First-principles data

At the r2SCAN+rVV10 on rev-vdW-DF2 geometries level, an ordered monolayer of the amine C10H6F17N (R-NH2 → RNH2*, R = 1H,1H,2H,2H-perfluorodecyl) on clean (001) surface of monoclinic ZrO₂ (remark: this kind of calculation missed its lab check; at one density or more, includes a rearrangement of the surface) shows a grafting density giving the lowest per-molecule energy (of 1.86, 2.48 and 3.73) of 2.48 molecules/nm².
According to LAK on r2SCAN geometries, AlN (P63mc) with Sn on 1.39% of the Al sites (6.7×10²⁰ cm⁻³) (periodic array of neutral dopants, at the undoped r2SCAN lattice, no spin-orbit coupling) (remark: not checked against measurements) has a supercell magnetic moment per dopant atom of 1 μB, an on-site magnetic moment of tin of 0.18 μB and a magnetic moment on the nearest neighbors of Sn of 0.47 μB.
According to LDA + Kubo-Greenwood on PBEsol geometries, random substitution of rhodium by indium in Rh (rhodium) [Fm-3m] (N_defects/N_sites = 12.0/100, static ions, directional average) has an electrical resistivity in the T → 0 limit of 41.8 μΩ cm and a ratio of residual resistivity ρ_0 to defect content of 3.5 μΩ cm per % of sites.
According to r2SCAN+rVV10 on rev-vdW-DF2 geometries, an ordered monolayer of the phosphonic acid C4H11O3P (R-PO(OH)2 → RPO3H* + ½ H2, R = butyl) on (111) face of bare platinum (5 × 10¹⁴ molecules/cm², 1 per cell) (remark: this kind of calculation missed its lab check; such changes were mostly too negative; includes a rearrangement of the surface) has a ΔΦ of -2.29 eV.
According to r2SCAN meta-GGA, a Sn_In-Oᵢ pair in bixbyite indium oxide [Ia-3] (charge +1, C1 symmetry, local vibrational mode: the only one found about its light atoms, mainly a stretch of O-O) has a fraction of the mode's kinetic energy localized on the defect's O atom of 0.51, a squared amplitude of the normalized mass-weighted eigenvector on one O atom at a distance of 1.48 Å from the defect O of 0.48 and an angle of the mode eigenvector to a ⟨111⟩ axis at the defect's oxygen atom of 15 °.
At the HISS level, Mn_Hf in hafnon (hafnium silicate) (total magnetic moment 5 μB for q = +2 and 4 μB for q = +1) (remark: the spin is unsure; one vibration describes it poorly; from an extrapolated curve; such values missed their lab check) shows a Huang–Rhys factor in charge state +2, starting from the geometry of charge state +1 of 55.
At the DFT (PBEsol) level, the band of the bend of CH bonded to two C and Mg (mixed with the C-C stretch of CH bonded to two C and Mg; the highest in wavenumber of 4 such; 2 modes per cell) at the reacting site after the step O-SiMe3* + MgCp2 → O-Mg(C5H5)* + Si(C5H5)Me3 (earlier: SiMe3(NMe2) binds at O-H and loses NMe2 as HNMe2) on α-cristobalite SiO2(101) with 4.9 single silanols per nm² (1.6 nm² cell) (remark: not checked against measurements; the product may have lower forms; rough, from few k-points) shows an in-plane IR intensity per cell (x + y) of 1.2 km/mol.
At the HSE06 on r2SCAN geometries level, an In atom (bonded to 5 O; 2.55 Å from the defect) at an O vacancy with one H 3.6 Å away (charge -1; as H on metal; the missing O was bonded to 1 In and 2 Ga; the metals nearest to the vacant site are In at 1.5 Å, Ga at 1.7 Å, In at 2.5 Å, Ga at 3.0 Å and Ga at 3.3 Å) in amorphous In-Ga oxide (In:Ga = 1:2) (remark: such values missed their lab check, which had only other elements; a learned potential made the glass; metals trap two of the electrons, and in HSE06 such forms are almost never as stable as charge +1; the sign means little, as η is near 1) shows a nuclear quadrupole interaction constant C_Q(¹¹⁵In) of 313 MHz.
At the DD-RSH-CAM level, Cd_Zn in wurtzite zinc oxide (remark: a charge may not be stable; a further charge may be stable) shows a sole stable charge state of 0.00 e.
At the HSE06+D3(BJ)//r2SCAN+rVV10 level, Pd_6 cluster on monolayer MoSe₂ (no reaction with the surface) (remark: the same calculation in r2SCAN+rVV10 missed its lab check) shows an energy of the heaped or upright form relative to the flat-lying form of 0.08 eV.
According to r2SCAN meta-GGA, Si on C's site next to a vacancy of C in C [Fd-3m] (net spin 2 μB at charge 0 and 1 μB at charge -1) (remark: this method missed its lab check) has an ε(0/-) − E_v of 1.06 eV and an E_c − ε(0/-) of 3.29 eV.
At the HSE06 on r2SCAN geometries level, substitutional Ga on the Si site at the C core of the vacancy Frank partial in SiC (silicon carbide) [P6₃mc] (4H, 1/4[0001] Burgers vector, ⟨11-20⟩ line, (0001) fault, lowest core configuration found, one defect per 12.3 Å of dislocation line) (remark: not checked against measurements) shows a most stable charge state at the dislocation core with the Fermi level at mid-gap of -1 e, a ground-state charge of the defect in bulk material away from the dislocation, E_F at the middle of the band gap of -1 e, a charge transition level ε(+2/+1) at the dislocation core, relative to the bulk VBM of 0.84 eV, a charge transition level ε(+1/-1) at the dislocation core, relative to the bulk VBM of 1.45 eV and a bulk defect level (0/-1) above E_v of 0.18 eV.
According to r2SCAN-D4/SMD//B3LYP-D4 with no outer waters, the ligand-exchange equilibrium [CrO₂(OH)₂] + H₃PO₄ ⇌ [CrO₃(H₃PO₄)] + H₂O in water (ligand, in any protonation state: phosphate) (remark: not checked against measurements, and ωB97M-V/SMD's mean absolute error on binding constants is 9.3 log units) has a base-10 logarithm of the equilibrium constant at 25 °C of -2.3.
According to r2SCAN ΔSCF on r2SCAN+rVV10 geometries, an F atom (bonded to Hf of the surface) of reacted F2 (split into 2 × F (on Hf)) on hydroxylated monoclinic HfO₂(-111) slab carrying 2.3 terminal OH groups, 2.3 bridging OH groups and 2.3 H₂O molecules per square nanometer of surface (areal coverage of 0.76 per square nanometer) (remark: its lab check passed, but had no case like this; other products may be lower) has a F 1s core-level binding energy (CLBE, from the surface's pre-adsorption vacuum level, aligned to one measured peak) of 688.41 eV.
At the HSE06 hybrid DFT level, Mg-on-Al substitutional defect near the amorphous Al₂O₃/amorphous InGa₃Zn₂O₈ heterointerface (distance to interface 1 = 0.0 Å, in a-InGa₃Zn₂O₈, O coordination number 5) (remark: one site in one model) shows a total spin moment in charge state -1 of 0.00 μB, a nearest-neighbour distance of the Mg atom (Mg–O), q = -1 of 1.872 Å and an IAO-based partial atomic charge on Mg at total charge -1 of 1.70 e.
At the optB88-vdW//rev-vdW-DF2 level, the reaction SiCl* → Cl* + Si* on Ru/Si-terminated CsCl-type RuSi(110) precovered with 6.2 P per nm² (0.97 nm² cell) (remark: not checked against measurements; the surface itself rearranges) shows an energy of reaction with all species adsorbed separately of 0.53 eV.